Simulation summary

r2SCAN shifted to the HSE06 gap run on sodium promethium erbium sulfide (Na4Pm3ErS8) in R-3m, rhombohedral (remark: 4f levels left out) finished: photon energy hν at the 1 per micron onset of direct absorption = 3.72 eV, calculated optical absorption onset relative to Eg = 0.65 eV, photon energy hν at the 10 per micron onset of direct absorption = 3.83 eV, 589 nm absorption coefficient due to k-conserving transitions = 0.00 per μm, limiting efficiency of a 0.5-micrometre-thick solar cell based on the direct absorption spectrum = 0.7 %